Task: estimate the PBE plus HSE06's difference at one k-point, with HSE06 band edges result for the O impurity in 3-µm-thick silicon with a doping concentration of 3 × 10¹⁴ cm⁻³.
Answer: first trap level above Ev 0.838 eV and last level's depth below the conduction band minimum 0.317 eV

Task: estimate the PBE plus HSE06's difference at one k-point, with HSE06 band edges result for a Si layer (4 µm, dopant density 1e15 atoms/cm³) containing Te–Ga defects.
Answer: first trap level above Ev 1.00 eV and last level's depth below the conduction band minimum 0.154 eV